| Compound | Space group | Method | Near-Fermi-level density of states (DOS, window half-width ≈ 0.2 eV) [states/eV per atom] |
|---|---|---|---|
| rhombohedral WB2 | R-3m, No. 166 | optB88-vdW | 0.304 |